Calculations on a gallium-for-magnesium substitution next to a magnesium vacancy in rock-salt magnesium oxide (minimum-energy geometry along the jump path) with r2SCAN (remark: a rival form or path lies close; not checked against measurements) yield a relaxation volume (charge -1, Fermi level at the valence band top) of 1.4 Å³ and a relaxation volume (charge -1, Fermi level at the conduction band bottom) of -8.4 Å³.

Calculations on an O atom (neighbours Zn at 1.89 Å (which has 3 O), Zn at 1.94 Å (3 O), Zn at 1.99 Å (4 O), In at 2.23 Å (6 O); 3.45 Å from the defect) at an O vacancy (charge +2; the missing O was bonded to 4 Zn; nearest metals Zn at 2.1 Å, Zn at 2.5 Å, Zn at 2.6 Å, Zn at 2.7 Å and Zn at 3.7 Å) in non-crystalline In-Zn oxide of metal composition In:Zn = 1:5 with r2SCAN (remark: such values missed their lab check; a learned potential made the glass; includes a lasting rearrangement of the glass) yield a quadrupole coupling C_Q of ¹⁷O of 2.71 MHz and a field-gradient asymmetry η of 0.36.

With transition-state theory on rev-vdW-DF2//r2SCAN+rVV10, we obtain for the reaction [C6H17N2Si]* + Ti(NMe2)4 → NMe2* + [C6H17N2Si]Ti(NMe2)3* (Ti(NMe2)4 = tetrakis(dimethylamido)titanium) at a full inhibitor layer of bis(dimethylamino)dimethylsilane (bound by SiMe2(NMe2)2 → SiC6H17N2* + ½ H2; 1.9 per nm²) on clean Ru(0001) surface (1.57 nm² supercell, gas pressure 10 Pa) (remark: not checked against measurements; from a constrained structure, not a true saddle; with estimated vibrations) a log10 of the rate constant of the reaction from the adsorbed state in s⁻¹ (250 °C) of -21.0.

With transition-state theory on r2SCAN+rVV10, we obtain for the reaction MoO2Cl2 → MoO2Cl* + Cl* at a full inhibitor layer of methoxytrimethylsilane (bound by SiMe3(OMe) → SiC4H11O* + ½ H2; 2.6 per nm²), less one molecule per cell, on bare Mo(110) (1.54 nm² cell, gas at 10 Pa) (remark: not checked against measurements; the product can fall back, so it assumes a further step that takes 1 s; with estimated vibrations) a log10 of the net rate per site in s⁻¹, ignoring competing reactions (250 °C) of -0.3, a log10 of the net rate per site in s⁻¹, ignoring competing reactions (400 °C) of -0.2 and a log10 of the net rate per site in s⁻¹, ignoring competing reactions (550 °C) of -0.2.

Calculations on interstitial H near the interface of amorphous Al2O3 on amorphous InGaZn4O7 (1.5 Å into the amorphous Al2O3 from interface 2, bonded to 1 O at charge +1, bonded to 2 Al at charge -1) with HSE06 (remark: one site in one model) yield a net spin moment (charge state 0) of 1 μB, an intrinsic atomic orbital (IAO) charge of the H atom (charge state 0) of 0.06 e and a largest Hirshfeld spin of one atom, on H (charge state 0) of 0.33 μB.

With rev-vdW-DF2, we obtain for the saddle-point configuration for an inward C hop at the Si-terminated CoSi2(111) surface (carbon coverage 2.0 nm⁻², connecting the most favorable sites at most 2.58 Å and 2.58–5.16 Å beneath the surface) (remark: the saddle leads to a state with a displaced host atom) a largest displacement of a host atom of 0.59 Å and a strain energy of the host lattice of 2.12 eV.

Calculations on N2/porous h-BN (one molecule, free-standing monolayer, one six-atom ring removed, one H on each of the 6 pore-edge atoms) with HSE06-D3(BJ) on r2SCAN+rVV10 geometries (remark: r2SCAN+rVV10 missed its lab check on the few such cases measured; partly strain, at r2SCAN+rVV10's lattice constant) yield an energy relative to the free gas (at the transition state for passing through) of 1.63 eV and a barrier to pass through the sheet from its physisorption well of 1.73 eV.

Calculations on an O atom (in C2H3O2; bonded to C, and to Y of the surface) of reacted acetic acid (split into C2H3O2 (on Y) and H (on O)) on (111)-oriented bixbyite Y2O3 with a bare surface (θ = 0.52 nm⁻²) with r2SCAN ΔSCF on r2SCAN+rVV10 geometries (remark: its lab check passed, but had no case like this; other products may be lower) yield a core-level O 1s binding energy (from the vacuum level of the adsorbate-free surface, calibrated to one measured line) of 536.85 eV, a core-level O 1s binding-energy shift (relative to the substrate's own line) of 3.04 eV, an initial-state part of the O 1s shift (relative to the substrate's own line) of 1.68 eV and a final-state (screening) part of the O 1s shift (relative to the substrate's own line) of 1.36 eV.

Calculations on the initial uptake of (ethylcyclopentadienyl)(pyrrolyl)ruthenium with no inhibitor on native molybdenum oxide, modeled as amorphous MoO3 with 4.1 OH groups per nm², compared with amorphous SiO2 with 4.1 OH groups per nm² (at 10 Pa precursor) with transition-state theory on HSE06-D3(BJ)//r2SCAN+rVV10 (no better than guessing on published processes) (remark: r2SCAN+rVV10 missed its lab check on sticking probabilities; first steps on ideal surfaces, not a film's selectivity; one patch of a glass that a learned potential made; the limits are for a further step that takes 1 s or no time; the slab has a lower form; this approach missed its lab check on selectivity; uptake on SiO2 is rough; uptake on oxidised Mo is rough) yield a lower limit of log10 of the uptake rate on oxidised Mo over that on SiO2 (150 °C) of -0.2, a lower limit of log10 of the uptake rate on oxidised Mo over that on SiO2 (250 °C) of -3.3, a lower limit of log10 of the uptake rate on oxidised Mo over that on SiO2 (350 °C) of 0.1, a upper limit of log10 of the uptake rate on oxidised Mo over that on SiO2 (150 °C) of 6.1, a upper limit of log10 of the uptake rate on oxidised Mo over that on SiO2 (250 °C) of 5.1 and a upper limit of log10 of the uptake rate on oxidised Mo over that on SiO2 (350 °C) of 4.4.

Calculations on interstitial nitrogen in monoclinic hafnium oxide (total magnetic moment 0 μB for q = +1 and 1 μB for q = 0, metastable configuration at q = +1) with HSE06 (remark: a lower electronic state was found; such values missed their lab check) yield a relaxation energy (charge +1, from the geometry of charge 0) of 2.13 eV.

With r2SCAN, we obtain for O vacancy near the amorphous HfO2/amorphous InGa3Zn2O8 interface (6.3 Å into the amorphous InGa3Zn2O8 from interface 2, total charge +2, reaction: H in the O vacancy + H on a nearby anion → the vacancy + H2) (remark: one path at one site in one model; may include a change elsewhere in the stack; only H's modes are counted, with one too many at the saddle; not checked against measurements) a zero-point correction to the forward barrier (with hydrogen) of -0.120 eV, a zero-point correction to the forward barrier (with deuterium) of -0.085 eV, a zero-point correction to the reverse barrier (with hydrogen) of -0.016 eV, a zero-point correction to the reverse barrier (with deuterium) of -0.012 eV, a zero-point correction to the reaction energy (with hydrogen) of -0.104 eV and a zero-point correction to the reaction energy (with deuterium) of -0.073 eV.

Calculations on a free-standing (100) film of 8 cation layers cut from tetragonal (P42/nmc) ZrO2 (indexed on a 3.6 × 3.6 × 5.2 Å cell, with 3 × (O replaced by NH) on each face per 37 Å² cell) with HSE06 on r2SCAN+rVV10 geometries (remark: not checked against measurements; it may have no barrier to the lower form; sensitive to the arrangement of H; only metastable; the k-mesh can miss a band edge) yield an ionisation energy (face with the higher vacuum level) of 5.36 eV, an ionisation energy (face with the lower vacuum level) of 5.28 eV, an electron affinity (face with the higher vacuum level) of 0.92 eV, an electron affinity (face with the lower vacuum level) of 0.84 eV and a calculated band gap (counting any surface states) of 4.44 eV.